Q: What does r2SCAN give for the titanium platinum gallium antimonide Ti2Pt2GaSb (#122)?
A: The average on-site harmonic force constant for titanium is 169 N/m, the average on-site harmonic force constant for platinum is 202 N/m, the average on-site harmonic force constant for gallium is 127 N/m and the average on-site harmonic force constant for antimony is 198 N/m.

Q: What does r2SCAN give for the strontium rhenium sulfide Sr2Re6S11 (#167)?
A: The average on-site harmonic force constant for strontium is 43 N/m, the average on-site harmonic force constant for rhenium is 520 N/m and the average on-site harmonic force constant for sulfur is 164 N/m.

Q: What does r2SCAN give for lithium tantalate (LiTaO3) (#2)?
A: The average on-site harmonic force constant for lithium is 48 N/m, the average on-site harmonic force constant for tantalum is 564 N/m and the average on-site harmonic force constant for oxygen is 244 N/m.

Q: What does r2SCAN give for Th3P4-type hafnium(IV) nitride?
A: The average on-site harmonic force constant for hafnium is 307 N/m and the average on-site harmonic force constant for nitrogen is 234 N/m.

Task: estimate the r²SCAN+rVV10 result for LiTlHPO3 (#5).
Answer: average on-site harmonic force constant for lithium 86 N/m, average on-site harmonic force constant for thallium 41 N/m, average on-site harmonic force constant for hydrogen 144 N/m, average on-site harmonic force constant for phosphorus 955 N/m and average on-site harmonic force constant for oxygen 319 N/m

Q: What does r²SCAN+U give for HfVSi2O7 (#5)?
A: The average on-site harmonic force constant for hafnium is 393 N/m, the average on-site harmonic force constant for vanadium is 182 N/m, the average on-site harmonic force constant for silicon is 732 N/m and the average on-site harmonic force constant for oxygen is 325 N/m.

Task: estimate the r2SCAN result for YZnAsO (R-3m).
Answer: average on-site harmonic force constant for yttrium 167 N/m, average on-site harmonic force constant for zinc 99 N/m, average on-site harmonic force constant for arsenic 156 N/m and average on-site harmonic force constant for oxygen 137 N/m

Task: estimate the r2SCAN result for Sr3Mg2Cu2As4 (P-3m1).
Answer: average on-site harmonic force constant for strontium 71 N/m, average on-site harmonic force constant for magnesium 96 N/m, average on-site harmonic force constant for copper 63 N/m and average on-site harmonic force constant for arsenic 108 N/m

Q: What does r2SCAN give for Ag3Sn2Si3P6 (#217)?
A: The average on-site harmonic force constant for silver is 56 N/m, the average on-site harmonic force constant for tin is 124 N/m, the average on-site harmonic force constant for silicon is 233 N/m and the average on-site harmonic force constant for phosphorus is 182 N/m.

Task: estimate the r2SCAN result for the yttrium iridium boride YIr3B2 (#191).
Answer: average on-site harmonic force constant for yttrium 110 N/m, average on-site harmonic force constant for iridium 230 N/m and average on-site harmonic force constant for boron 147 N/m

Q: What does r2SCAN give for bismuth orthoborate (BiBO3) (#14)?
A: The average on-site harmonic force constant for bismuth is 206 N/m, the average on-site harmonic force constant for boron is 596 N/m and the average on-site harmonic force constant for oxygen is 295 N/m.

Q: What does r2SCAN give for α-Fe6Ga5?
A: The average on-site harmonic force constant for iron is 137 N/m and the average on-site harmonic force constant for gallium is 125 N/m.

Task: estimate the r2SCAN result for wurtzite AlP (P63mc).
Answer: average on-site harmonic force constant for aluminum 179 N/m and average on-site harmonic force constant for phosphorus 198 N/m

Task: estimate the r²SCAN+U result for sarcopside-type nickel phosphate (#14).
Answer: average on-site harmonic force constant for nickel 192 N/m, average on-site harmonic force constant for phosphorus 981 N/m and average on-site harmonic force constant for oxygen 343 N/m

Task: estimate the r2SCAN result for the barium palladium fluoride BaPdF4 (#140).
Answer: average on-site harmonic force constant for barium 109 N/m, average on-site harmonic force constant for palladium 370 N/m and average on-site harmonic force constant for fluorine 106 N/m

Q: What does r2SCAN give for Li3AsO4 (Pmn21)?
A: The average on-site harmonic force constant for lithium is 79 N/m, the average on-site harmonic force constant for arsenic is 820 N/m and the average on-site harmonic force constant for oxygen is 264 N/m.

Task: estimate the r2SCAN result for the calcium lanthanum tin oxide CaLa2SnO6 (#148).
Answer: average on-site harmonic force constant for calcium 184 N/m, average on-site harmonic force constant for lanthanum 177 N/m, average on-site harmonic force constant for tin 441 N/m and average on-site harmonic force constant for oxygen 159 N/m

Q: What does r²SCAN+rVV10 give for the rubidium terbium selenide RbTbSe2 (#166)?
A: The average on-site harmonic force constant for rubidium is 37 N/m, the average on-site harmonic force constant for terbium is 117 N/m and the average on-site harmonic force constant for selenium is 88 N/m.

Q: What does r2SCAN give for the barium magnesium gallium nitride BaMg2Ga2N4 (#8)?
A: The average on-site harmonic force constant for barium is 105 N/m, the average on-site harmonic force constant for magnesium is 188 N/m, the average on-site harmonic force constant for gallium is 246 N/m and the average on-site harmonic force constant for nitrogen is 209 N/m.

Task: estimate the r²SCAN+rVV10 result for In(TeO3)F (P21/c).
Answer: average on-site harmonic force constant for indium 265 N/m, average on-site harmonic force constant for tellurium 427 N/m, average on-site harmonic force constant for oxygen 222 N/m and average on-site harmonic force constant for fluorine 78 N/m

Q: What does r2SCAN give for Zn4P6ON12 (#217)?
A: The average on-site harmonic force constant for zinc is 140 N/m, the average on-site harmonic force constant for phosphorus is 796 N/m, the average on-site harmonic force constant for oxygen is 137 N/m and the average on-site harmonic force constant for nitrogen is 463 N/m.

Q: What does r²SCAN+rVV10 give for CsTbCdTe3 (Cmcm)?
A: The average on-site harmonic force constant for cesium is 24 N/m, the average on-site harmonic force constant for terbium is 85 N/m, the average on-site harmonic force constant for cadmium is 82 N/m and the average on-site harmonic force constant for tellurium is 82 N/m.

Task: estimate the r2SCAN result for azurite Cu3(CO3)2(OH)2.
Answer: average on-site harmonic force constant for copper 234 N/m, average on-site harmonic force constant for hydrogen 272 N/m, average on-site harmonic force constant for carbon 879 N/m and average on-site harmonic force constant for oxygen 414 N/m

Task: estimate the r2SCAN result for InZr2(PO4)3 (#167).
Answer: average on-site harmonic force constant for indium 20 N/m, average on-site harmonic force constant for zirconium 386 N/m, average on-site harmonic force constant for phosphorus 1002 N/m and average on-site harmonic force constant for oxygen 343 N/m

Q: What does r2SCAN give for rock-salt ZrC (Fm-3m)?
A: The average on-site harmonic force constant for zirconium is 274 N/m and the average on-site harmonic force constant for carbon is 201 N/m.

Task: estimate the r2SCAN result for KHo(CO3)2 (#15).
Answer: average on-site harmonic force constant for potassium 42 N/m, average on-site harmonic force constant for holmium 238 N/m, average on-site harmonic force constant for carbon 907 N/m and average on-site harmonic force constant for oxygen 397 N/m

Task: estimate the r2SCAN result for CaMgSn (Pnma).
Answer: average on-site harmonic force constant for calcium 53 N/m, average on-site harmonic force constant for magnesium 63 N/m and average on-site harmonic force constant for tin 84 N/m

Q: What does r²SCAN+rVV10 give for the potassium lanthanum neptunium selenide K4La3NpSe8 (#166)?
A: The average on-site harmonic force constant for potassium is 34 N/m, the average on-site harmonic force constant for lanthanum is 116 N/m, the average on-site harmonic force constant for neptunium is 115 N/m and the average on-site harmonic force constant for selenium is 75 N/m.

Task: estimate the r2SCAN result for A15 Cr3Ir.
Answer: average on-site harmonic force constant for chromium 154 N/m and average on-site harmonic force constant for iridium 204 N/m

Q: What does r2SCAN give for LaFe2P2 (I4/mmm)?
A: The average on-site harmonic force constant for lanthanum is 89 N/m, the average on-site harmonic force constant for iron is 176 N/m and the average on-site harmonic force constant for phosphorus is 157 N/m.

Task: estimate the r²SCAN+rVV10 result for the bismuth indium selenide BiIn2Se4 (#74).
Answer: average on-site harmonic force constant for bismuth 81 N/m, average on-site harmonic force constant for indium 81 N/m and average on-site harmonic force constant for selenium 72 N/m

Task: estimate the r2SCAN result for the praseodymium iridium germanide PrIr2Ge2 (#129).
Answer: average on-site harmonic force constant for praseodymium 94 N/m, average on-site harmonic force constant for iridium 188 N/m and average on-site harmonic force constant for germanium 174 N/m